| formula | symmetry | theory | result |
|---|---|---|---|
| Pt5AlP | P4/mmm | r2SCAN | R at λ = 450 nm 61 %; R at λ = 550 nm 61 %; R at λ = 633 nm 62 %; R at λ = 650 nm 62 % |
| Nb5Pt | Cmmm | r2SCAN | E_form -0.27 eV/atom |
| Na5Tm4Si4O16F | I-4 | r2SCAN | E_form -3.23 eV/atom |
| La3Pd4Ga4 | Immm | r2SCAN | partial DOS of La 5d states at E_F per eV and La atom 0.80; partial DOS of La 4f states at E_F per eV and La atom 0.085; partial DOS of Pd 4d states at E_F per eV and Pd atom 0.13; partial DOS of Ga 4s states at E_F per eV and Ga atom 0.035; partial DOS of Ga 4p states at E_F per eV and Ga atom 0.39 |
| FeAuSb6 | C2/m | r2SCAN+rVV10 | spontaneous magnetization 0.038 T; Fermi-level spin polarization 33 % |
| Na2MgPo2 | Ibam | r2SCAN | r2SCAN band gap before spin-orbit correction 1.74 eV |
| LaMg2AuGa | I4mm | r2SCAN | calculated energy band gap 0.00 eV |
| Ra3Y2O5Cl2 | I4/mmm | r2SCAN | n(Y 4d) per atom summed over filled states 1.4; occupied Y 4d band center relative to the valence band maximum -1.74 eV; n(O 2p) per atom summed over filled states 5.1; occupied O 2p band center relative to the valence band maximum -1.08 eV; n(Cl 3p) per atom summed over filled states 5.7; occupied Cl 3p band center relative to the valence band maximum -2.77 eV |
| Li2MnCl5 | Cm | r2SCAN+U | m_e* 1.60 mₑ |
| CaNi4Cu8 | I4/mmm | r2SCAN | R at λ = 450 nm 56 %; R at λ = 550 nm 57 %; R at λ = 633 nm 59 %; R at λ = 650 nm 60 % |
| Pt8Zn2Ga | C2/m | r2SCAN | average atomic basin volume of platinum from Bader analysis 16.7 Å³; average atomic basin volume of zinc from Bader analysis 9.9 Å³; average atomic basin volume of gallium from Bader analysis 10.4 Å³ |
| SrSnSi | C2/m | r2SCAN | plasma energy 1.52 eV; root-mean-square Fermi velocity 4.81 ×10⁵ m/s; ρλ 106 ×10⁻¹⁶ Ω m²; minimum plasma energy ħω_p 1.01 eV; largest principal value of ω_p 1.93 eV; figure of merit ρλ along the optimal transport axis 70.4 ×10⁻¹⁶ Ω m² |
| KMg4AsP2 | P4/mmm | r2SCAN | valence-band hole effective mass within the ab plane 1.2 mₑ; c-axis hole mass m_h,c 0.61 mₑ |
| La6FeIn2 | I4/mmm | r2SCAN | EFG V_zz (Fe) -11.3 ×10²¹ V/m²; EFG asymmetry (Fe) 0.00; EFG V_zz (In) -0.63 ×10²¹ V/m²; EFG asymmetry (In) 0.00; unsigned quadrupole coupling constant (QCC) of In 11.8 MHz; In NQR frequency ν_NQR (highest line) 1.97 MHz |
| Y5AuZn4 | P4/mmm | r2SCAN | calculated energy gap including spin-orbit interaction 0.00 eV |
| Y2Sc2Si2O | I4/mmm | r2SCAN | Sc–O nearest-neighbor distance 2.11 Å; Y–O nearest-neighbor distance 2.69 Å; Sc–Si nearest-neighbor distance 2.90 Å |
| Sc4AuAsSe2 | P2/m | r2SCAN | ε_2 at 0.5 eV excluding the intraband (Drude) term 51; ε_2 at 0.75 eV excluding the intraband (Drude) term 33; ε_2 at 1 eV excluding the intraband (Drude) term 15; ε_2 at 1.25 eV excluding the intraband (Drude) term 11; ε_2 at 1.5 eV excluding the intraband (Drude) term 9.4; ε_2 at 2 eV excluding the intraband (Drude) term 11 |
| Ca2ScPt7Si3 | I-4m2 | r2SCAN | ε_1 at 633 nm -0.48; optical dielectric constant (imaginary part, 633 nm) 24 |
| Fr2CeF6 | P-3m1 | r2SCAN+U | formation energy relative to the convex hull 0.0 meV/atom; crystallographic density D_x 5.89 g cm⁻³ |
| Mg3Sc4Se8 | C2/m | r2SCAN | average Mg Bader charge 1.69 e; average Sc Bader charge 1.70 e; average Se Bader charge -1.49 e |
| Cr3N | C2221 | r2SCAN | DOS at the Fermi level 0.41 per eV per atom |
| Ag4AuAl | Cmmm | r2SCAN | calculated energy gap including spin-orbit interaction 0.00 eV |
| La3Y2Ag3 | Immm | r2SCAN | interstitial electron count per f.u. 0.20 |
| La4Mg5Ge6 | Cmc21 | r2SCAN | minimum Ge–Ge interatomic distance 2.56 Å; Mg–Ge nearest-neighbor distance 2.63 Å; La–Ge nearest-neighbor distance 3.09 Å |
| strontium hydroxide iodide | C2/m | r2SCAN | mean atomic volume 24.0 Å3/atom |
| CaPt2Si2 | I4/mmm | r2SCAN | n(Pt 5d) per atom summed over filled states 9.0; platinum 5d band centre (filled states only, Fermi level at zero) -4.40 eV; n(Si 3p) per atom summed over filled states 2.9; silicon 3p band centre (filled states only, Fermi level at zero) -4.28 eV |
| MgCo2V2O8 | Pm | r2SCAN+U | V–O nearest-neighbor distance 1.65 Å; Mg–O nearest-neighbor distance 1.94 Å; Co–O nearest-neighbor distance 2.02 Å |
| Sr2YCo2GaO7 | Ima2 | HSE06 | calculated lowest direct bandgap 3.29 eV |
| Na9Sn4 | P63/mmc | r2SCAN | DOS at the Fermi level (SOC included) 0.30 per eV per atom |
| Y4RuZn3 | Pmmm | r2SCAN | E_form -0.39 eV/atom |
| Sr3Mg2Pd4 | C2/m | r2SCAN | ε_1 at 633 nm -4.6; optical dielectric constant (imaginary part, 633 nm) 8.0 |
| Sc3Fe7B2 | R-3m | r2SCAN | spectral width of the indefinite-permittivity range 0.00 eV; mean imaginary dielectric constant ε₂ due to interband transitions at wavelengths of 800 to 2500 nm 43 |